Computed values

With r²SCAN, we obtain for K<sub>2</sub>ThCu<sub>2</sub>S<sub>4</sub> (C2/m, monoclinic) a shortest K nearest-neighbour distance of 3.189 angstrom and a first-shell K bond distance (max.) of 3.777 angstrom.